Computed values

an orthorhombic (Pca2_1) HfO2(111) ferroelectric capacitor with Ru(0001) electrodes at zero bias (6 cation planes thick, hcp Ru strained to fit the film, abrupt single-domain model, polarization counted from cubic fluorite, polarized from bottom to top, with one O vacancy just under cation plane 6 from the bottom (by its place in the cubic fluorite), on a site that is threefold in the bulk, one per 45 Å², neutral cell) was studied in r2SCAN+rVV10 (remark: not checked against measurements), where its distance from the emptied site to the nearest O (after relaxation) equals 2.08 Å and its distance from the emptied site to the nearest Hf (after relaxation) equals 2.14 Å.